Calculated properties

At the r2SCAN level, a (100)-oriented surface of Y-Co-Ga compound YCo2Ga2 [I4/mmm] (t_film = 6.0 Å) shows an electronic density of states near the Fermi level (within about 0.2 eV) of 0.952 states/eV per atom.
At the HSE06 level, a (110)-oriented surface of Pt-Pd-Cu compound PtPdCu2 [Fm-3m] (t_film = 4.2 Å) shows an electronic density of states near the Fermi level (within about 0.2 eV) of 0.509 states/eV per atom.
At the r2SCAN+rVV10 level, a (11-20)-oriented surface of MoMnGaC (molybdenum manganese gallium carbide) [P-3m1] (t_film = 7.4 Å) shows an electronic density of states near the Fermi level (within about 0.2 eV) of 0.519 states/eV per atom, a spin polarization ratio near the Fermi energy of -2.35 % and a largest single-site spin moment (m_max) of 3.168 μB.
At the r2SCAN+rVV10 level, a freestanding sheet of FeNiTe (iron nickel telluride) [P-3m1] (layer count 2) shows an electronic density of states near the Fermi level (within about 0.2 eV) of 0.564 states/eV per atom and a spin polarization ratio near the Fermi energy of -0.19 %.
At the N12 level, a (110)-oriented surface of Sc-Pd compound Sc3Pd2 [P4/mmm] (t_film = 9.2 Å) shows an electronic density of states near the Fermi level (within about 0.2 eV) of 1.053 states/eV per atom.
At the HSE06 level, the (100) surface of TiCoPtGa [I-4m2] (5.8 Å film) shows an electronic density of states near the Fermi level (within about 0.2 eV) of 0.698 states/eV per atom.
At the MS-PBEl level, a (110)-oriented surface of Ti-Pd-Zn-Al compound TiPdZnAl [F-43m] (t_film = 4.4 Å) shows an electronic density of states near the Fermi level (within about 0.2 eV) of 1.003 states/eV per atom.
At the r2SCAN+SOC level, a (10-11)-oriented surface of Ta-Cr compound Ta12Cr [R-3m] (t_film = 13.8 Å) shows an electronic density of states near the Fermi level (within about 0.2 eV) of 0.936 states/eV per atom.
At the vdW-DF-cx level, a (110)-oriented surface of Au-Al compound AuAl [P4/nmm] (t_film = 10.0 Å) shows an electronic density of states near the Fermi level (within about 0.2 eV) of 0.241 states/eV per atom.
At the PBEsol level, a (100) thin film of Cu-Al compound Cu8Al (~8 Å thick ({110} of the parent cubic lattice), outermost Cu replaced by Co) shows an electronic density of states near the Fermi level (within about 0.2 eV) of 1.129 states/eV per atom, a spin polarization ratio near the Fermi energy of -68.50 % and a largest single-site spin moment (m_max) of 1.736 μB.
At the r2SCAN level, HfTaSi2C4(11-20) surface [P3m1] (t_film = 8.1 Å) shows an electronic density of states near the Fermi level (within about 0.2 eV) of 0.131 states/eV per atom.
According to SCAN+rVV10, a (100)-oriented surface of TiWO3 (titanium tungsten oxide) [C2/m] (t_film = 5.2 Å) has an electronic density of states near the Fermi level (within about 0.2 eV) of 0.521 states/eV per atom.